[DFT-HSE06] monoclinic HfO2 (P21/c), W on Hf's site next to a vacancy of Hf, net spin 0 μB at charge 0 and 1 μB at charge -1 (remark: one charge is never the lowest (negative U); such energies were too low in their lab check): E_em for electron capture at q = 0 (vertical, if radiative) = 1.09 eV